DFT results

## Rh-Ni-Ru-Al compound Rh3Ni3Ru2Al8 [P4/mmm, #123], 83% unlike-species pairs, P4/mmm ordering
HSE results
remark: doubtful: it includes the strain energy of another functional's geometry
energy difference ΔE with respect to the P4/mmm arrangement having 50% dissimilar-atom pairs: 24.44 meV/atom